O impurity at the Sigma 3 (112) symmetric tilt boundary about [1-10] in bcc Mo, 0.73 nm² per solute atom
functional: RPBE
remark: only its sign in r2SCAN was checked against measurements
Rice-Wang change in the work of separation per solute atom (negative if embrittling) (solute at its most stable site on either fracture surface): -2.79 eV

elemental tantalum in Im-3m, substitutional Sn on the Ta site at the 1/2⟨111⟩ edge dislocation, slip vector 1/2⟨111⟩ on (110), line sense along ⟨112⟩, one defect per 8.0 Å of dislocation length
functional: RPBE on PBEsol geometries
remark: the same calculation in r2SCAN missed its lab check
binding energy to the dislocation (positive if they attract): 0.19 eV

the reaction CH3CH* → CH2CH* + H* on Si-terminated hexagonal MoSi2(10-11)
functional: harmonic transition-state theory on optB88-vdW//rev-vdW-DF2
remark: the same calculation in rev-vdW-DF2 missed its lab check on barriers
log10 of the forward rate constant in s⁻¹ (200 °C): 4.2
log10 of the forward rate constant in s⁻¹ (300 °C): 5.7
log10 of the forward rate constant in s⁻¹ (400 °C): 6.7
log10 of the backward rate constant in s⁻¹ (300 °C, per site at unit coverages): 5.9

aqueous cleavage of the Ge-S bond of Ge(OH)3-SGeH3 (a cluster model of sulfur-passivated germanium) by H2O2 (keeping its O-O bond), associative pathway, 3 additional explicit waters, etchant concentration 1 mol/L
functional: ωB97M-V/SMD//B3LYP-D4
remark: this method missed its lab check
electronic energy of the reactant complex relative to the separated reactants: -46.8 kJ/mol
electronic energy of the first transition state relative to the separated reactants (Ge-O forms and 2 H transfers): 15.2 kJ/mol
electronic energy of the first intermediate relative to the separated reactants (adduct): -7.0 kJ/mol
electronic energy of the second transition state relative to the separated reactants (H transfer): 49.9 kJ/mol
electronic energy of the second intermediate relative to the separated reactants (adduct): 33.4 kJ/mol
electronic energy of the third transition state relative to the separated reactants (Ge-S breaks): 35.5 kJ/mol

monoclinic hafnium dioxide in P2<sub>1</sub>/c, Se<sub>O</sub>, lowest-energy configuration for each charge state
functional: DD-r²SCAN
remark: not checked against measurements
transition level above valence band (0/-1): 6.07 eV
pressure coefficient of the transition level's height above the valence band (0/-1): 26 meV/GPa
pressure coefficient of the transition level's depth below the conduction band (0/-1): -18 meV/GPa

dissociation of gaseous ReO<sub>2</sub>(NH<sub>2</sub>) into ReO<sub>2</sub> and NH<sub>2</sub>
functional: CCSD(T)//ωB97X-D3(BJ)
remark: not checked against measurements; some of this molecule's thresholds have a large triples correction
bond dissociation energy at 0 K: 4.68 eV

aqueous oxidation of the Si-Si bond of SiH(GeH3)(SiH3)-SiH3 (a cluster model of SiGe) by HO2⁻, reactants plus 3 explicit H2O, etchant conc. 1 M, multistep oxidative route
functional: B3LYP-D4/C-PCM
remark: this method missed its lab check
Gibbs energy rise at 25 °C (between the two points that set ωB97M-V's barrier): 60.5 kJ/mol

a-Al<sub>2</sub>O<sub>3</sub>, reaction Al-O + HCl → Al-Cl + H-O of one molecule with one Al-O bond, single typical site: bond length 1.79 Å, Al under attack with 4 O neighbors, departing O with 3 Al neighbors and angles to the bond of 125° and 134°
functional: r²SCAN+rVV10
remark: this method missed its lab check on reaction energies; a learned potential made the glass; other bonds change too; the search is unsure in glasses with a metal; the molecule falls apart with no barrier
reaction energy (from the free gas and the empty glass, negative if favourable): 2.14 eV

the reaction Mo(PF3)4* → Mo(PF3)3* + PF3* on Si-terminated Mo3Si(110)
functional: optB88-vdW//rev-vdW-DF2
remark: this method puts whole depositions too far uphill
reaction energy (each species adsorbed separately): -1.15 eV

an N dangling bond (backed by three Ga) near the interface of Al2O3 on Al0.25Ga0.75N(0001), 1.0 Å into the Al0.25Ga0.75N from interface 2, the N face, (000-1), of Al0.25Ga0.75N against Al2O3, total charge 0, reaction: N• + H2 → N-H + H
functional: r²SCAN+rVV10
remark: one path at one site in one model; a doubtful saddle; no saddle lies above both ends; not checked against measurements
energy of the transition state relative to the neutral dangling bond alone and H2 in the gas: 0.38 eV

polar Pca2_1 ZrO<sub>2</sub>(001) slab between the B faces of two ZrB<sub>2</sub>(0001) electrodes shorted together, single-domain film of 8 cation layers, sharp interfaces, ZrB<sub>2</sub> (AlB<sub>2</sub> structure) strained to the film lattice, P relative to cubic fluorite
functional: PBEsol with a finer k-mesh on r²SCAN+rVV10 geometries
remark: the same calculation in HSE06 missed its lab check
electron barrier (interface that the polarization points away from): 1.48 eV
electron barrier (interface that the polarization points toward): 1.60 eV
hole barrier (interface that the polarization points away from): 2.41 eV
hole barrier (interface that the polarization points toward): 2.29 eV

reaction SiH2OC(CH3)(CHC(CH3)(O))* → SiHOC(CH3)(CHC(CH3)(O))* + H* on Ni/Si-terminated NiSi(010) (axes b < a < c)
functional: harmonic transition-state theory on rev-vdW-DF2
remark: this method missed its lab check on barriers
log10 of the forward rate constant in s⁻¹ (200 °C): 12.5
log10 of the forward rate constant in s⁻¹ (300 °C): 12.6
log10 of the forward rate constant in s⁻¹ (400 °C): 12.8
log10 of the backward rate constant in s⁻¹ (300 °C, per site at unit coverages): 12.1

Cu(111) (clean surface), reaction [C2H3O2]* + HfI4 → I* + [C2H3O2]HfI3* at a full inhibitor layer of acetic acid (bound by AcOH → C2H3O2* + ½ H2; 6.7 per nm²), less one molecule per cell,, 1.48 nm² supercell, gas pressure 10 Pa
functional: transition-state theory on rev-vdW-DF2//r²SCAN+rVV10
remark: not checked against measurements; from a constrained structure, not a true saddle; the top may be a constrained point on the way into the layer; with estimated vibrations
log10 of the rate constant of the reaction from the adsorbed state in s⁻¹ (250 °C): 5.8

hydrogenated amorphous silicon carbide (SiC:H) with 42% H (modelled as Si40C44H60), reaction Si-H + H2O → Si-OH + H2 of one molecule with one Si-H bond, at one 1.48 Å bond picked as typical, with the attacked Si bonded to H at 1.48, C at 1.85, C at 1.87 and C at 1.89 Å, and the leaving H to 1 Si
functional: r²SCAN+rVV10
remark: the glass is a bond-switching model
zero-point correction to the energy of the molecule beside the bond before it reacts (relative to the free gas and the empty glass): 0.07 eV
zero-point correction to the transition-state energy (relative to the free gas and the empty glass): 0.00 eV
zero-point correction to the reaction energy (from the free gas and the empty glass, with the by-product removed to the gas): -0.15 eV

wurtzite GaN with Mg on 8.33% of the cation sites and Hf on 8.33% of the cation sites, (0001) film at +2% biaxial strain, one quasi-random Ga40Mg4Hf4N48 cell, single domain
functional: PBEsol
remark: not checked against measurements
piezoelectric constant e33: 1.57 C/m²
piezoelectric constant e31: -0.32 C/m²
piezoelectric constant e15: -0.18 C/m²
piezoelectric constant e31,f of a clamped film: -0.87 C/m²

bare ruthenium (0001) substrate, band of the skeletal bend at N bonded to two C, Hf and Ru (the lower in wavenumber of 2 such; one mode per cell) at the reacting site after the step Hf(NMe2)4 → Hf(NMe2)3* + NMe2*, 1.0 nm² supercell
functional: rev-vdW-DF2
remark: not checked against measurements; the product may have lower forms
infrared intensity (per cell, field normal to the surface): 0.3 km/mol